When a C atom (in C2H5S; bonded to 2 H, C and S) of reacted EtSH (split into C2H5S (on Zn) and H (on O)) on clean surface of InGaZnO4 in the amorphous phase (areal coverage of 0.86 per square nanometer) is calculated with HSE06 ΔSCF on r2SCAN+rVV10 geometries (remark: not checked against measurements; one small patch, and a learned potential made the glass; other products may be lower), the core-level C 1s binding-energy shift (relative to C bonded to 2 H, C and S in gaseous EtSH) is -0.38 eV. We ran harmonic transition-state theory on optB88-vdW//rev-vdW-DF2 on the dissociation of adsorbed Al(CH3CH(CH2)CH3)2 into adsorbed Al(CH3CH(CH2)CH3) and CH3CH(CH2)CH3 on Al/Ni-terminated NiAl(110) (remark: the same calculation in rev-vdW-DF2 missed its lab check on barriers; the saddle has no imaginary mode on a rigid slab) and found that its log10 of the forward rate constant in s⁻¹ (200 °C) is 6.1, its log10 of the forward rate constant in s⁻¹ (300 °C) is 7.1, its log10 of the forward rate constant in s⁻¹ (400 °C) is 7.8 and its log10 of the backward rate constant in s⁻¹ (300 °C, per site at unit coverages) is 11.3. When the gas-phase dissociation SnMe3Cl → SnMe3 + Cl is calculated with ωB97M-V//ωB97X-D3(BJ) (remark: not checked against measurements), the bond dissociation energy at 0 K is 4.29 eV. We ran r2SCAN on the 11 O atoms (those within 4 Å of the defect) at an O vacancy holding one H (charge -1; as H on metal; the missing O was bonded to 4 In; nearest metals In at 2.2 Å, In at 2.4 Å, In at 2.5 Å, In at 2.6 Å and In at 2.6 Å) in amorphous multicomponent oxide with In, Ga and Zn cations in a mole ratio of 10:1:1 (remark: not checked against measurements; a learned potential made the glass; it may ionize in a larger cell; metals trap two of the electrons, and in HSE06 such forms are almost never as stable as charge +1; without the cell's charged background, about 0.2 eV higher per unit of positive charge) and found that its mean initial-state O 1s binding-energy shift (relative to the same atoms without the defect) is 0.07 eV. When a C atom (bonded to 2 H, O and C) of intact adsorbed EtOH on Mo(110)-(2×1) with 0.5 ML of O in threefold hollow sites (areal coverage of 0.89 per square nanometer) is calculated with r2SCAN ΔSCF on r2SCAN+rVV10 geometries (remark: not checked against measurements), the core-level C 1s binding-energy shift (relative to C bonded to 2 H, O and C in gaseous EtOH, after adding the adsorbate-free surface's work function) is -0.39 eV, the initial-state part of the C 1s shift (relative to C bonded to 2 H, O and C in gaseous EtOH, after adding the adsorbate-free surface's work function) is 1.98 eV and the final-state (screening) part of the C 1s shift (relative to C bonded to 2 H, O and C in gaseous EtOH, after adding the adsorbate-free surface's work function) is -2.37 eV. We ran r2SCAN ΔSCF on r2SCAN+rVV10 geometries on a surface Ru atom (bonded to 6 Al and 4 Ru, and to Cl and Al of the adsorbate; 0.1 Å above the adsorbate-free surface's top heavy atom) beside reacted AlCl3 (split into AlCl2 (on Ru) and Cl (on Al and Ru)) on clean RuAl(110) slab (areal coverage of 1.00 per square nanometer) (remark: its lab check passed, but had no case like this; other products may be lower) and found that its core-level Ru 3d5/2 binding-energy shift (relative to the substrate's own line) is 0.12 eV, its initial-state part of the Ru 3d5/2 shift (relative to the substrate's own line) is 0.18 eV and its final-state (screening) part of the Ru 3d5/2 shift (relative to the substrate's own line) is -0.06 eV. We ran transition-state theory on rev-vdW-DF2//r2SCAN+rVV10 on HfCl4 adsorbed on a full inhibitor layer of bis(dimethylamino)dimethylsilane (bound by SiMe2(NMe2)2 + H* → SiC4H12N* + C2H7N; 2.3 per nm²), less one molecule per cell, on hydroxylated m-ZrO2(-111) surface (4.5 bridging OH/nm²) (1.33 nm² periodic slab, gas held at 10 Pa) (remark: not checked against measurements; with estimated vibrations) and found that its log10 of the equilibrium fractional coverage by the intact molecule, ignoring reactions (250 °C) is 0.0. When H_{i}–V_{O} in alpha-quartz SiO2 (charge +1, C1 symmetry, local vibrational mode: the 2nd highest of 2 found about its light atoms, a bend or wag of H across its bond to Si, in a phonon gap) is calculated with r2SCAN (remark: further local modes may be missing; may lie within the host's longitudinal optical band), the share of the mode's kinetic energy (on the defect's H) is 0.64, the share of the mode's kinetic energy (on a Si 1.47 Å from the defect's H) is 0.21 and the angle of the motion from the c axis (for the defect's H) is 33 degrees. We ran ωB97M-V/C-PCM//B3LYP-D4 on the aqueous cleavage of the Si-N bond of Si(NHSiH3)2(OH)-NHSiH3 (a cluster model of silicon nitride) by NH2OH (by its O) (3 further explicit waters, etchant at 1 mol/L, associative path) (remark: this method missed its lab check; ωB97M-V's Si-N barriers are far below those from measured etch rates) and found that its Gibbs energy barrier at 25 °C (largest rise from the reactants or any minimum reached first) is 73.7 kJ/mol and its log10 of the Eyring rate per bond in s⁻¹ (25 °C, 1 mol/L of etchant) is -0.1. When the reactant complex of the gas-phase reaction HfCp2Cl2 + Si(OH)2(OSiH3)2 → Hf(OSi(OH)(OSiH3)2)Cp2Cl + HCl (singlet; second reactant: a molecular model of a geminal silanol; surface modeled: silica) is calculated with ωB97M-V//ωB97X-D3(BJ) (remark: not checked against measurements), the enthalpy at 298 K relative to the separated reactants is -42.8 kJ/mol. We ran rev-vdW-DF2 on a parallel bilayer of MoSe2 on WSe2 in AbA BcB stacking (sites lettered from the bottom, anions in capitals, strained to a common lattice, doped by two symmetric gates, carriers at 300 K, atoms held fixed) (remark: not checked against measurements; rough if the carriers fill a light pocket) and found that its Fermi level minus the valence band maximum with 3×10¹³ holes per cm² is -47 meV, its Fermi level minus the valence band maximum with 1×10¹³ holes per cm² is 2 meV, its Fermi level minus the valence band maximum with 0.3×10¹³ holes per cm² is 40 meV, its Fermi level minus the conduction band minimum with 0.3×10¹³ electrons per cm² is -71 meV, its Fermi level minus the conduction band minimum with 1×10¹³ electrons per cm² is -38 meV and its Fermi level minus the conduction band minimum with 3×10¹³ electrons per cm² is -3 meV. We ran RPBE//PBE0-D3(BJ) on the gas-phase reaction Si(CH3)3(OC(CH3)(CHC(CH3)(O))) → Si(CH3)(OC(CH3)(CHC(CH3)(O))) + C2H6 (remark: not checked against measurements) and found that its reaction enthalpy at 298 K is 112.2 kJ/mol. We ran harmonic transition-state theory on optB88-vdW//rev-vdW-DF2 on *C2H5 + *O → *CH3CH + *OH on Cu(111) (remark: the same calculation in rev-vdW-DF2 missed its lab check on barriers) and found that its log10 of the forward rate constant in s⁻¹ (200 °C, per site at unit coverages) is 1.9, its log10 of the forward rate constant in s⁻¹ (300 °C, per site at unit coverages) is 3.8, its log10 of the forward rate constant in s⁻¹ (400 °C, per site at unit coverages) is 5.2 and its log10 of the backward rate constant in s⁻¹ (300 °C, per site at unit coverages) is 4.7. We ran rev-vdW-DF2 on the band of the Al-O stretch of OH bonded to two Al (2 modes per cell) at the reacting site before the step O-H* + O-MoF5* → (O)2MoF4* + HF (earlier: MoF6 binds at O-H and loses F as HF) on hydroxylated α-Al2O3(0001) with a bridging OH density of 15.3 nm⁻² (A_cell = 1.4 nm²) and found that its mean length of the stretching bonds is 1.811 Å. We ran ωB97M-V//ωB97X-D3(BJ) on the gas-phase dissociation PFCl2⁻ → PCl2 + F⁻ (remark: not checked against measurements) and found that its dissociation energy at 0 K is 2.78 eV. When the gas-phase dissociation GaOCl → GaO + Cl is calculated with r2SCAN-D4//ωB97X-D3(BJ) (remark: not checked against measurements), the bond dissociation energy at 0 K is 3.69 eV. When the reaction IrO2F(g) + e⁻ → IrO2⁺(g) + F(g) + 2e⁻ is calculated with PBE0-D3(BJ)//ωB97X-D3(BJ) (remark: not checked against measurements), the thermochemical threshold energy at 0 K is 14.57 eV. We ran r2SCAN on an O atom (bonded to 1 In and 2 Zn; to 3 In and 2 Zn without the defect; 2.75 Å from the defect) at an O vacancy holding two H (charge +2; as one H on metal and a hydroxyl; the missing O was bonded to 1 In and 3 Zn; nearest metals Zn at 2.0 Å, Zn at 2.3 Å, Zn at 2.4 Å, In at 2.4 Å and Zn at 3.2 Å) in a-In-Zn-O (cation ratio In:Zn = 1:3) (remark: such values missed their lab check; a learned potential made the glass) and found that its quadrupole coupling C_Q of ¹⁷O is 2.31 MHz and its field-gradient asymmetry η is 0.55. When the gas-phase dissociation ZrCl2(NEtMe) → ZrCl(NEtMe) + Cl is calculated with ωB97M-V//ωB97X-D3(BJ) (remark: not checked against measurements; a ground state's spin is unsure), the bond dissociation energy at 0 K is 5.45 eV. We ran PBE0-D3(BJ)//ωB97X-D3(BJ) on the gas-phase dissociative ionization e⁻ + CoOBr2 → CoOBr + Br⁺ + 2 e⁻ (remark: not checked against measurements; the double hybrid and the other functionals disagree) and found that its thermochemical threshold energy at 0 K is 13.07 eV. When the reaction AsH3(g) → AsH2* + H* (dissociative adsorption) at the two atoms of one dimer (bare Ge and bare Ge) on clean Si(001)-2x1, Ge top layer (lateral cell area of 2.36 nm²) is calculated with HSE06-D3(BJ)//r2SCAN+rVV10 (remark: r2SCAN+rVV10 missed its lab check on barriers), the activation barrier (from the adsorbed state) is 0.84 eV, the transition-state energy (relative to the separated reactants) is -0.18 eV and the reverse barrier is 1.71 eV. We ran r2SCAN on an O atom (bonded to 2 In and 1 Ga; 2.82 Å from the defect) at an O vacancy holding one H (charge +1; as H on metal; the missing O was bonded to 1 In and 2 Ga; nearest metals Ga at 1.7 Å, Ga at 1.9 Å, In at 2.2 Å, Ga at 3.4 Å and In at 3.4 Å) in amorphous multicomponent oxide with In, Ga and Zn cations in a mole ratio of 1:4:1 (remark: such values missed their lab check; a learned potential made the glass) and found that its quadrupole coupling C_Q of ¹⁷O is 4.91 MHz and its field-gradient asymmetry η is 0.49. When the third intermediate in the aqueous cleavage of the Si-N bond of Si(NH2)(OH)2-NHSiH3 (a cluster model of silicon nitride) by OH⁻ (3 further explicit waters, etchant at 1 mol/L, associative path; at this point: adduct) is calculated with ωB97M-V/SMD//B3LYP-D4, the Si-N Wiberg bond order (bond to the leaving group) is 0.72, the intrinsic atomic orbital charge on the central Si is 1.78 e and the intrinsic atomic orbital charge on the leaving N is -1.19 e. We ran r2SCAN on an H atom (neighbours Zn at 1.75 Å (which has 3 O), Zn at 1.89 Å (3 O); nearest O at 2.49 and 2.60 Å; H at 1.96 Å) with the most spin in its sphere at an O vacancy holding two H (charge +1; as two H on metals; the missing O was bonded to 4 Zn; nearest metals Zn at 1.8 Å, Zn at 1.9 Å, Zn at 1.9 Å, Zn at 2.1 Å and Ga at 3.5 Å) in amorphous multicomponent oxide with In, Ga and Zn cations in a mole ratio of 5:1:6 (remark: a learned potential made the glass; the structure isn't a minimum in HSE06; this form is never the stable one in HSE06) and found that its isotropic ¹H hyperfine coupling is 686 MHz, its principal ¹H hyperfine value (smallest in size) is 684 MHz, its principal ¹H hyperfine value (middle in size) is 685 MHz and its principal ¹H hyperfine value (largest in size) is 690 MHz. We ran HSE06 + Boltzmann transport with a constant mean free path on cubic Mg3Ni2Ga (space group Fd-3m) (r2SCAN-relaxed structure) (remark: the same calculation in r2SCAN missed its lab check) and found that its ordinary weak-field Hall coefficient at 295 K (negative if electron-like) is -1.49 ×10⁻¹⁰ m³/C. When the reaction IrCl* → Ir* + Cl* on Ir(111) precovered with 9.7 O per nm² (1.03 nm² cell) is calculated with RPBE//rev-vdW-DF2 (remark: this method puts whole depositions too far uphill; the layer rearranges into a higher form than its reference, and a lower one may exist; the search may have missed a lower arrangement of the layer), the reaction energy (each species adsorbed separately) is 0.87 eV. We ran r2SCAN+rVV10//rev-vdW-DF2 on scission of surface-bound COOH into surface-bound CO and OH on the N/Ti termination of TiN(100) (remark: the same calculation in rev-vdW-DF2 missed its lab check; the saddle is mainly another motion than the bond's breaking) and found that its activation barrier from the adsorbed reactant is 0.39 eV. When the electron-induced heterolytic cleavage AlF2 → AlF⁺ + F⁻ in the gas phase is calculated with CCSD(T)//ωB97X-D3(BJ) (remark: not checked against measurements), the thermochemical threshold energy at 0 K is 10.85 eV. When a Ga atom (bonded to 5 O; 3.91 Å from the defect) at interstitial H (charge +1; as a hydroxyl; nearest metals Zn at 2.2 Å, Zn at 2.4 Å, Zn at 2.5 Å, Ga at 2.7 Å and Zn at 2.9 Å) in a-Ga-Zn-O (cation ratio Ga:Zn = 2:1) is calculated with HSE06 on r2SCAN geometries (remark: such values missed their lab check; a learned potential made the glass), the quadrupole coupling C_Q of ⁷¹Ga is 10.3 MHz. We ran PBE0-D3(BJ)//ωB97X-D3(BJ) on the reactant complex of the gas-phase abstraction Hf(N(CH3)2)4 + H → Hf(CH3NCH2)(N(CH3)2)3 + H2 (calculated as a doublet) (remark: not checked against measurements) and found that its enthalpy at 298 K relative to the separated reactants is -39.1 kJ/mol. When (dimethylamino)trimethylsilane adsorbed on a-WO3 surface (4.1 OH nm⁻²) representing the native oxide of tungsten (slab cell with a surface area of 1.46 nm²) is calculated with ωB97M-V//r2SCAN+rVV10 (remark: not checked against measurements; one patch of a glass that a learned potential made), the molecular adsorption energy (negative if bound) is -0.90 eV. We ran harmonic transition-state theory on RPBE//rev-vdW-DF2 on the reaction Rh(EtCp)(chd)* → Rh(chd)* + (EtCp)* on Rh(211) (chd: 1,3-cyclohexadiene) (remark: DFT didn't follow the whole path; the saddle is mainly another motion than the bond's breaking) and found that its log10 of the forward rate constant in s⁻¹ (200 °C) is 12.6, its log10 of the forward rate constant in s⁻¹ (300 °C) is 12.7, its log10 of the forward rate constant in s⁻¹ (400 °C) is 12.8, its log10 of the backward rate constant in s⁻¹ (300 °C, per site at unit coverages) is -3.9 and its log10 of the reaction probability per collision from the gas (300 °C) is -1.4.